Simulation summary

| compound | system | functional | remark | overall free-energy barrier ΔG‡ (25 °C, largest climb from the reactants or any earlier minimum) [kJ mol⁻¹] | log10 of the pseudo-first-order Eyring rate constant per bond in s⁻¹ at 25 °C and 1 mol/L etchant |
|---|---|---|---|---|---|
| H₃PO₄-mediated Ga–As bond scission in the GaAs model cluster Ga(OH)₂(H₂O)-AsH₂ in water | 1 M etchant, 6 more waters treated explicitly, bond from the metal to the incoming group forms first | ωB97M-V/SMD//B3LYP-D4 | this method missed its lab check; the metal has fewer neighbors than in many solids, so may react far more easily than its film; the metal may hold too few waters; ωB97M-V's barriers on metals are below measured ones | 81.2 | -1.4 |